amorphous In-Ga-Zn oxide (In:Ga:Zn = 1:1:4), O atom (bonded to 2 In and 2 Zn; 3.74 Å from the defect) at interstitial H (charge +1; as a hydroxyl; nearest metals Ga at 2.5 Å, Zn at 2.5 Å, Zn at 2.6 Å, Zn at 2.7 Å and In at 2.8 Å) by HSE06 on r2SCAN geometries (remark: such values missed their lab check; a learned potential made the glass) -> quadrupole coupling C_Q of ¹⁷O 2.86 MHz
a-InGaZnO4 at a low density of 5.24 g/cm³, O atom (bonded to 2 In, 1 Ga and 1 Zn; 2.40 Å from the defect) at an O vacancy holding one H (charge +1; as H on metal; the missing O was bonded to 2 In, 1 Ga and 1 Zn; nearest metals Ga at 1.8 Å, Zn at 2.0 Å, In at 2.5 Å, In at 3.1 Å and In at 3.7 Å) by LAK on r2SCAN geometries (remark: such values missed their lab check; a learned potential made the glass) -> quadrupole coupling C_Q of ¹⁷O 1.65 MHz
amorphous oxide with a metal composition of In:Ga:Zn = 10:1:1, O atom (bonded to 3 In; 3.26 Å from the defect) at interstitial H (charge -1; as a hydroxyl; nearest metals In at 2.6 Å, In at 2.6 Å, In at 2.8 Å, In at 2.9 Å and In at 3.0 Å) by HSE06 on r2SCAN geometries (remark: such values missed their lab check; a learned potential made the glass; it may ionize in a larger cell; metals trap two of the electrons, and in HSE06 such forms are almost never as stable as charge +1; includes a lasting rearrangement of the glass) -> quadrupole coupling C_Q of ¹⁷O 5.93 MHz
amorphous In-Zn-O with In:Zn = 5:1, O atom (bonded to 3 In and 1 Zn at 2.13 to 2.16 Å), melt-quench model no. 2, without defects by r2SCAN with semicore states (remark: such values missed their lab check; a learned potential made the glass) -> quadrupole coupling C_Q of ¹⁷O 2.46 MHz